First-principles data

B diffusion along the Σ9 (221)[1-10] symmetric tilt grain boundary in bcc W by RPBE (remark: the same calculation in r2SCAN missed its lab check) → E_m of interstitial B along [1-10] 1.11 eV, E_m of interstitial B along [11-4] 2.12 eV